DFT results

Calculations on Be/Hf co-doped rocksalt GaN with 16.7% Be and 16.7% Hf on the cation sites (zero stress, one Ga₃₂Be₈Hf₈N₄₈ special quasirandom structure (SQS)) with PBEsol (remark: the same calculation in r2SCAN+rVV10 missed its lab check) yield an energy relative to the wurtzite phase of 525.2 meV per formula unit.
Calculations on planar-constrained hexagonal h-AlN with 8.33% of the cations replaced by Sr and 8.33% by Zr (zero stress, one Al₄₀Sr₄Zr₄N₄₈ special quasirandom structure (SQS)) with r2SCAN (remark: not checked against measurements) yield an energy relative to the wurtzite phase of 271.2 meV per formula unit.
Calculations on As-doped layered hexagonal Al₀.₆₇Sc₀.₃₃N, held flat, with As on 2.08% of anion sites (zero stress, one Al₃₂Sc₁₆N₄₇As special quasirandom structure (SQS)) with r2SCAN (remark: not checked against measurements) yield an energy relative to the wurtzite phase of 136.2 meV per formula unit.
Calculations on planar-constrained hexagonal h-AlN with 4.17% of the cations replaced by In and 4.17% by Y (zero stress, one Al₄₄In₂Y₂N₄₈ special quasirandom structure (SQS)) with HSE06 on r2SCAN+rVV10 geometries (remark: not checked against measurements) yield an energy relative to the wurtzite phase of 236.6 meV per formula unit.
Calculations on layered hexagonal (held flat) GaN with Ca on 25% of the cation sites and Nb on 12.5% of the cation sites (stress-free, one quasi-random Ga30Ca12Nb6N48 cell) with r2SCAN (remark: not checked against measurements) yield an energy relative to the wurtzite phase of 225.5 meV per formula unit.
With HSE06 on r2SCAN+rVV10 geometries, we obtain for Be/Hf co-doped rocksalt GaN with 12.5% Be and 12.5% Hf on the cation sites (zero stress, one Ga₃₆Be₆Hf₆N₄₈ special quasirandom structure (SQS)) (remark: the same calculation in r2SCAN+rVV10 missed its lab check) an energy relative to the wurtzite phase of 656.5 meV per formula unit.
Calculations on ZnO:Al with compensating cation vacancies, layered hexagonal with the layers fixed flat, cation-site fractions 4.17% Al and 2.08% vacant (zero stress, one Zn₄₅Al₂O₄₈ special quasirandom structure (SQS)) with HSE06 on r2SCAN+rVV10 geometries (remark: not checked against measurements) yield an energy relative to the wurtzite phase of 115.7 meV per formula unit.
With r2SCAN+rVV10, we obtain for zinc blende Zn0.67Mg0.33O with S on 2.08% of the anion sites (stress-free, one quasi-random Zn32Mg16O47S cell) (remark: not checked against measurements) an energy relative to the wurtzite phase of 26.9 meV per formula unit.
With PBEsol, we obtain for Mg/Mo co-doped rocksalt GaN with 6.25% Mg and 2.08% Mo on the cation sites (zero stress, one Ga₄₄Mg₃MoN₄₈ special quasirandom structure (SQS)) (remark: the same calculation in r2SCAN+rVV10 missed its lab check) an energy relative to the wurtzite phase of 728.3 meV per formula unit.
With r2SCAN+rVV10, we obtain for ZnO:Al with compensating cation vacancies, layered hexagonal with the layers fixed flat, cation-site fractions 12.5% Al and 6.25% vacant (zero stress, one Zn₃₉Al₆O₄₈ special quasirandom structure (SQS)) (remark: not checked against measurements) an energy relative to the wurtzite phase of 57.0 meV per formula unit.
Calculations on rock salt Al0.67Sc0.33N with P on 2.08% of the anion sites (zero stress, one Al₃₂Sc₁₆PN₄₇ special quasirandom structure (SQS)) with r2SCAN+rVV10 (remark: this method missed its lab check) yield an energy relative to the wurtzite phase of 150.5 meV per formula unit.
With r2SCAN+rVV10, we obtain for Mg-Sn codoped zincblende AlN with 25% and 25% of the cations replaced, respectively (zero stress, one Al₂₄Mg₁₂Sn₁₂N₄₈ special quasirandom structure (SQS)) (remark: not checked against measurements) an energy relative to the wurtzite phase of 28.6 meV per formula unit.
With LDA, we obtain for magnesium-doped ZnS, hexagonal BN-like polymorph with planarity enforced, 25% cation-site doping (zero stress, one Zn₃₆Mg₁₂S₄₈ special quasirandom structure (SQS)) (remark: not checked against measurements) an energy relative to the wurtzite phase of 275.7 meV per formula unit.
Calculations on (Ti, C)-codoped rock-salt Al₀.₆₇Sc₀.₃₃N with 8.33% of the cations replaced by Ti and 8.33% of the anions by C (zero stress, one Al₂₈Sc₁₆Ti₄C₄N₄₄ special quasirandom structure (SQS)) with LDA (remark: the same calculation in r2SCAN+rVV10 missed its lab check; sensitive to the k-mesh or electronic state) yield an energy relative to the wurtzite phase of -33.4 meV per formula unit.
Calculations on planar-constrained hexagonal h-ZnO with 4.17% of the cations replaced by Na and 4.17% by B (zero stress, one Zn₄₄Na₂B₂O₄₈ special quasirandom structure (SQS)) with PBEsol (remark: not checked against measurements) yield an energy relative to the wurtzite phase of 137.1 meV per formula unit.
Calculations on Zn-W codoped zincblende GaN with 37.5% and 12.5% of the cations replaced, respectively (zero stress, one Ga₂₄Zn₁₈W₆N₄₈ special quasirandom structure (SQS)) with LDA (remark: not checked against measurements; a structure has almost no gap, so the k-mesh may be too coarse) yield an energy relative to the wurtzite phase of -52.1 meV per formula unit.
Calculations on zinc blende AlN with Ga on 12.5% of the cation sites and Lu on 12.5% of the cation sites (stress-free, one quasi-random Al36Ga6Lu6N48 cell) with r2SCAN+rVV10 (remark: not checked against measurements) yield an energy relative to the wurtzite phase of 48.8 meV per formula unit.
Calculations on Zn-Ge codoped zincblende GaN with 25% and 25% of the cations replaced, respectively (zero stress, one Ga₂₄Zn₁₂Ge₁₂N₄₈ special quasirandom structure (SQS)) with r2SCAN (remark: not checked against measurements) yield an energy relative to the wurtzite phase of 1.7 meV per formula unit.
Calculations on rock salt Al0.67Sc0.33N with Zn on 2.08% of the cation sites and Hf on 2.08% of the cation sites (stress-free, one quasi-random Al30Sc16HfZnN48 cell) with r2SCAN+rVV10 (remark: this method missed its lab check) yield an energy relative to the wurtzite phase of 105.7 meV per formula unit.
Calculations on rock salt Zn0.67Mg0.33O with Al on 4.17% of the cation sites and compensating vacancies on 2.08% of the cation sites (stress-free, one quasi-random Zn29Mg16Al2O48 cell) with r2SCAN+rVV10 (remark: this method missed its lab check) yield an energy relative to the wurtzite phase of -11.4 meV per formula unit.
With r2SCAN, we obtain for planar-constrained hexagonal h-GaN with 6.25% of the cations replaced by Mg and 2.08% by W (zero stress, one Ga₄₄Mg₃WN₄₈ special quasirandom structure (SQS)) (remark: not checked against measurements) an energy relative to the wurtzite phase of 420.0 meV per formula unit.
Calculations on Be/Ti co-doped rocksalt GaN with 8.33% Be and 8.33% Ti on the cation sites (zero stress, one Ga₄₀Be₄Ti₄N₄₈ special quasirandom structure (SQS)) with r2SCAN+rVV10 (remark: this method missed its lab check) yield an energy relative to the wurtzite phase of 742.1 meV per formula unit.
Calculations on rock salt ZnO with Li on 16.7% of the cation sites and Al on 16.7% of the cation sites (stress-free, one quasi-random Zn32Li8Al8O48 cell) with HSE06 on r2SCAN+rVV10 geometries (remark: the same calculation in r2SCAN+rVV10 missed its lab check) yield an energy relative to the wurtzite phase of 116.2 meV per formula unit.
With PBEsol, we obtain for ZB BeO containing 25% zinc (cation basis) (zero stress, one Be₃₆Zn₁₂O₄₈ special quasirandom structure (SQS)) (remark: not checked against measurements) an energy relative to the wurtzite phase of 13.5 meV per formula unit.